{"compound": "a free-standing (101) film of 8 cation layers cut from polar orthorhombic (Pca21) ZrO2", "system": "polar axis c, with 1 × (F⁻ added on the positive face and H⁺ added on the negative face) per 37 Å² cell", "method": "r²SCAN+rVV10", "remark": "not checked against measurements; sensitive to the arrangement of H; the k-mesh can miss a band edge", "ionisation energy EI on the P+ side [eV]": 6.80, "VBM depth below the vacuum level of the negative polar face [eV]": 6.14, "EA of the positively polarized surface [eV]": 2.69, "electron affinity χ of the negatively poled surface [eV]": 2.03, "calculated bandgap energy (counting any surface states) [eV]": 4.11}
{"compound": "slab model of the tetragonal HfO₂ (001) surface (P42/nmc, free-standing, 6 cation layers)", "system": "indexed with a = 3.6 Å, b = 3.6 Å, c = 5.2 Å, coverage of 1 H₂O per 25 Å² on each surface", "method": "r²SCAN+rVV10", "remark": "not checked against measurements; the film left that phase as it relaxed, and what it became depends on the search; sensitive to the arrangement of H; the k-mesh can miss a band edge", "IP (average of both sides) [eV]": 7.09, "electron affinity χ (two-surface average) [eV]": 2.21, "calculated bandgap energy (counting any surface states) [eV]": 4.88}